DFT results

bare W(110), tetrakis(dimethylamido)molybdenum adsorbed on a full inhibitor layer of aniline (bound by aniline → C6H6N* + ½ H2; 2.7 per nm²), 1.48 nm² cell, gas at 10 Pa by transition-state theory on r2SCAN+rVV10 (remark: not checked against measurements; with estimated vibrations) -> log10 of the equilibrium site occupancy (fraction of sites) by the intact molecule at 250 °C, neglecting reactions -7.7
TiN(111) with a full layer of O in the places of the next N, and H on one O in three, carrying the product of O-H* + WCl5 → O-WCl4* + HCl, H2 adsorbed, 0.93 nm² cell, gas at 10 Pa by transition-state theory on rev-vdW-DF2//r2SCAN+rVV10 (remark: not checked against measurements; the precursor's own reaction is doubtful) -> log10 of the equilibrium site occupancy (fraction of sites) by the intact molecule at 250 °C, neglecting reactions -11.6
α-cristobalite SiO2(101) with 4.9 Si-H per nm², bis(cyclopentadienyl)ruthenium adsorbed, 1.63 nm² cell, gas at 10 Pa by transition-state theory on optB88-vdW//r2SCAN+rVV10 (remark: not checked against measurements) -> log10 of the equilibrium site occupancy (fraction of sites) by the intact molecule at 250 °C, neglecting reactions -7.4
amorphous HfO2 with a surface F density of 6.7 nm⁻², tricarbonyl(trimethylenemethane)ruthenium adsorbed, 1.19 nm² cell, gas at 10 Pa by transition-state theory on optB88-vdW//r2SCAN+rVV10 (remark: not checked against measurements; one patch of a glass that a learned potential made; the slab has a lower form) -> log10 of the equilibrium site occupancy (fraction of sites) by the intact molecule at 250 °C, neglecting reactions -4.2
bare Cu(111) surface, dicarbonyl(cyclopentadienyl)cobalt adsorbed, 0.88 nm² cell, gas at 10 Pa by transition-state theory on r2SCAN+rVV10 (remark: a structure isn't fully relaxed) -> log10 of the equilibrium site occupancy (fraction of sites) by the intact molecule at 250 °C, neglecting reactions -1.2
bare Ru(0001) surface, HfCl4 adsorbed on a full inhibitor layer of butyltrihydroxysilane (bound by Si(nBu)(OH)3 → SiC4H11O3* + ½ H2; 5.1 per nm²), 1.57 nm² cell, gas at 10 Pa by transition-state theory on rev-vdW-DF2//r2SCAN+rVV10 (remark: not checked against measurements; with estimated vibrations) -> log10 of the equilibrium site occupancy (fraction of sites) by the intact molecule at 250 °C, neglecting reactions -10.4